Calculated properties

amorphous InGaZnO4 (cooled at 270 K/ps), O atom (bonded to 1 In and 2 Ga at 1.83 to 2.17 Å), defect-free, quenched sample 7 | r2SCAN with semicore states (remark: such values missed their lab check; a learned potential made the glass) | ¹⁷O C_Q 5.07 MHz